First-principles data

formula, space group, system, theory, remark, result
rutile tin(IV) oxide, P4₂/mnm, "cobalt replacing tin, net spin 1 μB at charge 0 and 2 μB at charge -1, in a metastable form at charge -1", DD-r2SCAN + one-dimensional multiphonon theory with HSE06 coupling, "a lower electronic state was found; other routes probably dominate; such values missed their lab check badly, and real capture can be far faster", direct MPE hole capture cross section at 300 K (initial charge -1) 2.8e-20 cm²
cubic yttrium sesquioxide, Ia-3, "silicon replacing yttrium, on the Y site with 6 O neighbours at a mean 2.28 Å, net spin 1 μB at charge 0 and 0 μB at charge -1, in a metastable form at charge 0", HSE06 + one-dimensional multiphonon theory, "it has rearranged away from the named sites; one charge is never the lowest (negative U); such values missed their lab check badly, and real capture can be far faster", "electron trapping cross-section at 300 K, direct multiphonon mechanism, trap charge 0 before capture 2.5e-14 cm²; electron trapping cross-section at 150 K, direct multiphonon mechanism, trap charge 0 before capture 2.9e-14 cm²; electron trapping cross-section at 450 K, direct multiphonon mechanism, trap charge 0 before capture 2.4e-14 cm²; Cn (300 K, direct multiphonon capture, defect charge q = 0 before capture) 4.1e-07 cm³/s; thermal activation energy of σn near 300 K, electron capture at q = 0 0.00 eV"
monoclinic HfO2, P21/c, "C on O's site next to Si on Hf's site, on the O site with 4 Hf neighbours at a mean 2.20 Å, net spin 0 μB at charge 0 and 1 μB at charge -1", HSE06 + one-dimensional multiphonon theory, "it has rearranged away from the named sites; one charge is never the lowest (negative U); a lower electronic state was found; one vibration describes it poorly; from an extrapolated curve; near or past the s-wave limit, so it only shows fast capture; such values missed their lab check badly, and real capture can be far faster", "electron trapping cross-section at 300 K, direct multiphonon mechanism, trap charge 0 before capture 1.2e-14 cm²; electron trapping cross-section at 150 K, direct multiphonon mechanism, trap charge 0 before capture 1.4e-14 cm²; electron trapping cross-section at 450 K, direct multiphonon mechanism, trap charge 0 before capture 1.1e-14 cm²; Cn (300 K, direct multiphonon capture, defect charge q = 0 before capture) 1.1e-07 cm³/s; thermal activation energy of σn near 300 K, electron capture at q = 0 0.00 eV"
4H-carborundum, -, "boron–magnesium complex (B_Si–Mg_Si), on the quasi-cubic site of Si and the quasi-cubic site of Si, net spin 1 μB at charge -2 and 0 μB at charge -3, in a metastable form at charge -3", HISS + one-dimensional multiphonon theory with HSE06 coupling, "the pair isn't bound at some charges; from an extrapolated curve; other routes probably dominate; such values missed their lab check badly, and real capture can be far faster", direct MPE hole capture cross section at 300 K (initial charge -3) 3.8e-23 cm²
wurtzite gallium mononitride, P6₃mc, "iron–vacancy complex (Fe_Ga–Va_Ga), net spin 6 μB at charge -2 and 5 μB at charge -3, in a metastable form at charge -3", r2SCAN + one-dimensional multiphonon theory with HSE06 coupling, "the spin is unsure; a lower electronic state was found; from an extrapolated curve; other routes probably dominate; such values missed their lab check badly, and real capture can be far faster", direct MPE hole capture cross section at 300 K (initial charge -3) 7.3e-24 cm²
zincblende cadmium(II) telluride, F-43m, "gold replacing cadmium, net spin 1 μB at charge 0 and 0 μB at charge -1", r2SCAN + one-dimensional multiphonon theory with HSE06 coupling, "from an extrapolated curve; such values missed their lab check badly, and real capture can be far faster", direct MPE hole capture cross section at 300 K (initial charge -1) 2.1e-14 cm²
InGaZnO4, P2/m, "Si on Ga's site next to a vacancy of In, with its cations ordered, on the In site with 6 O neighbours at a mean 2.19 Å, net spin 2 μB at charge 0 and 1 μB at charge -1", HISS + one-dimensional multiphonon theory with HSE06 coupling, "one charge is never the lowest (negative U); the same atoms are lower as another defect; from an extrapolated curve; near or past the s-wave limit, so it only shows fast capture; such values missed their lab check badly, and real capture can be far faster", direct MPE hole capture cross section at 300 K (initial charge -1) 8.9e-14 cm²
monoclinic zirconium(IV) oxide, P2₁/c, "lead replacing zirconium, net spin 1 μB at charge -1 and 0 μB at charge -2", r2SCAN + one-dimensional multiphonon theory with HSE06 coupling, "one charge is never the lowest (negative U); such values missed their lab check badly, and real capture can be far faster", "electron trapping cross-section at 300 K, direct multiphonon mechanism, trap charge -1 before capture 3.6e-19 cm²"
hafnium zirconate, Pc, "scandium–vacancy complex (Sc_Hf–Va_O), on the O site with 2 Hf + 1 Zr neighbours at a mean 2.11 Å, net spin 1 μB at charge -2 and 0 μB at charge -3, in a metastable form at charge -2", HISS + one-dimensional multiphonon theory with HSE06 coupling, "the pair isn't bound at some charges; depends on where the coupling is taken; such values missed their lab check badly, and real capture can be far faster", "electron trapping cross-section at 300 K, direct multiphonon mechanism, trap charge -2 before capture 2.2e-17 cm²"
β-Si3N4, P63/m, "Hf on Si's site next to interstitial O, net spin 0 μB at charge 0 and 1 μB at charge -1", HISS + one-dimensional multiphonon theory with HSE06 coupling, "a lower electronic state was found; one charge is never the lowest (negative U); the carrier changes its orbital on the way; one vibration describes it poorly; from an extrapolated curve; other routes probably dominate; such values missed their lab check badly, and real capture can be far faster", "electron trapping cross-section at 300 K, direct multiphonon mechanism, trap charge 0 before capture 3.5e-18 cm²"
monoclinic gallium sesquioxide, -, "aluminum–vacancy complex (Al_Ga–Va_O), on the Ga site with 6 O neighbours at a mean 2.00 Å and the O site with 4 Ga neighbours at a mean 2.01 Å, net spin 0 μB at charge +2 and 1 μB at charge +1, in a metastable form at charge +1", HSE06 + one-dimensional multiphonon theory, "one charge is never the lowest (negative U); it has rearranged away from the named sites; the pair isn't bound at some charges; from an extrapolated curve; near or past the s-wave limit, so it only shows fast capture; such values missed their lab check badly, and real capture can be far faster", "electron trapping cross-section at 300 K, direct multiphonon mechanism, trap charge +2 before capture 2.4e-13 cm²; electron trapping cross-section at 150 K, direct multiphonon mechanism, trap charge +2 before capture 1.1e-13 cm²; electron trapping cross-section at 450 K, direct multiphonon mechanism, trap charge +2 before capture 3.5e-13 cm²; Cn (300 K, direct multiphonon capture, defect charge q = +2 before capture) 5.4e-06 cm³/s; thermal activation energy of σn near 300 K, electron capture at q = +2 0.03 eV"
MgO, Fm-3m, "interstitial O, net spin 1 μB at charge -1 and 0 μB at charge -2", HSE06 + one-dimensional multiphonon theory, "one charge is never the lowest (negative U); the carrier changes its orbital on the way; one vibration describes it poorly; from an extrapolated curve; other routes probably dominate; such values missed their lab check badly, and real capture can be far faster", "direct MPE hole capture cross section at 300 K (initial charge -2) 4.6e-24 cm²; direct MPE hole capture cross section at 150 K (initial charge -2) 2.1e-24 cm²; direct MPE hole capture cross section at 450 K (initial charge -2) 2.5e-23 cm²; direct multiphonon rate coefficient for hole capture at T = 300 K into the defect with initial charge q = -2 3.5e-17 cm³/s; Ea(σp) near 300 K, q = -2 before capture 0.08 eV"